Computed values

| Crystal | Symmetry | Functional | Remark | Result |
|---|---|---|---|---|
| trigonal WMoN2 | P3m1 | SevenNet-0 (machine-learned potential) | - | c44 4.38 GPa |
| hexagonal W3AlC2 | P6_3/mmc | PET-OMAD-S (machine-learned potential) | - | c44 121.4 GPa |
| rhombohedral PbSnSSe | R3m | DFT (PBEsol) | - | c44 51.26 GPa; Poisson's ratio from the Hill-averaged bulk and shear moduli 0.263; longitudinal wave speed cL in a polycrystal 3.788 km s⁻¹; polycrystalline shear wave velocity 2.148 km s⁻¹; θD from the mean sound velocity 240.5 K |
| rhombohedral TaTi4C5 | R-3m | PET-MAD-S 1.6 (machine-learned potential) | - | c44 190.4 GPa; Poisson's ratio from the Hill-averaged bulk and shear moduli 0.209 |
| TiCrN2 | P4/mmm | MACE-MPA-0 (machine-learned potential) | - | c44 67.49 GPa |
| trigonal AuGaTe2 | P3m1 | PET-MAD-S 1.6 (machine-learned potential) | - | c44 10.15 GPa |
| Ga4Al3PAs6 | R3m | PET-OMat-S+D3(BJ) (machine-learned potential) | - | c44 35.46 GPa; Poisson's ratio from the Hill-averaged bulk and shear moduli 0.260; empirically estimated Vickers hardness 6.120 GPa |
| tetragonal Ni2ZnGa | P4/mmm | SevenNet-0 (machine-learned potential) | doubtful: it relaxed to a cell whose proportions differ from the given one's by over 8% | c44 54.15 GPa; Poisson's ratio from the Hill-averaged bulk and shear moduli 0.409 |
| rhombohedral CdCrSe2 | R3m | PET-OMat-S (machine-learned potential) | - | c44 5.59 GPa; Poisson's ratio from the Hill-averaged bulk and shear moduli 0.431; longitudinal wave speed cL in a polycrystal 3.402 km s⁻¹; polycrystalline shear wave velocity 1.182 km s⁻¹; θD from the mean sound velocity 133.3 K |
| hexagonal LaRu3B2 | P6/mmm | PET-MAD-S 1.6 (machine-learned potential) | - | c44 82.49 GPa; Poisson's ratio from the Hill-averaged bulk and shear moduli 0.300; longitudinal wave speed cL in a polycrystal 5.639 km s⁻¹; polycrystalline shear wave velocity 3.014 km s⁻¹; θD from the mean sound velocity 419.4 K |
| InGa2AlO6 | R3 | SevenNet-0 (machine-learned potential) | - | c44 65.39 GPa; highest Γ-point phonon frequency of the simulation cell 645.0 cm⁻¹; E_mix (ref. Ga3AlO6 and In3AlO6, both R3) 21.29 meV/atom; Poisson's ratio from the Hill-averaged bulk and shear moduli 0.319; longitudinal wave speed cL in a polycrystal 6.892 km s⁻¹; polycrystalline shear wave velocity 3.552 km s⁻¹ |
| hexagonal W2MoN3 | P-62m | PET-MAD-S 1.6 (machine-learned potential) | - | c44 83.28 GPa; Poisson's ratio from the Hill-averaged bulk and shear moduli 0.332; longitudinal wave speed cL in a polycrystal 5.944 km s⁻¹; polycrystalline shear wave velocity 2.981 km s⁻¹; θD from the mean sound velocity 460.5 K |
| trigonal Sn2Ge3Si3 | P3m1 | SevenNet-0 (machine-learned potential) | - | c44 3.21 GPa; Poisson's ratio from the Hill-averaged bulk and shear moduli 0.419; empirically estimated Vickers hardness 1.334 GPa |
| tetragonal HfZrSiGeO8 | I-4 | MACE-MPA-0 (machine-learned potential) | - | c44 72.28 GPa; highest Γ-point phonon frequency of the simulation cell 791.7 cm⁻¹; E_mix (ref. HfZrGe2O8 and HfZrSi2O8, both I-4) 3.325 meV/atom; Poisson's ratio from the Hill-averaged bulk and shear moduli 0.317; longitudinal wave speed cL in a polycrystal 7.144 km s⁻¹; polycrystalline shear wave velocity 3.701 km s⁻¹ |
| rhombohedral Sn3S2Se4 | R3 | PET-OMat-S+D3(BJ) (machine-learned potential) | - | c44 8.50 GPa; Poisson's ratio from the Hill-averaged bulk and shear moduli 0.272 |
| trigonal GeSi3 | P3m1 | DFT (r2SCAN) | - | c44 52.09 GPa; Poisson's ratio from the Hill-averaged bulk and shear moduli 0.208; longitudinal wave speed cL in a polycrystal 7.534 km s⁻¹; polycrystalline shear wave velocity 4.573 km s⁻¹; θD from the mean sound velocity 547.8 K |